Simulation summary

With PBEsol, we obtain for RuCoGeSi [P4mm, no. 99] an atomic volume of 12.7 Å3/atom.

With GFN1-xTB (tight binding), we obtain for the gallium aluminum nitride Ga₅AlN₆ [Cm, no. 8] an atomic volume of 12.9 Å3/atom.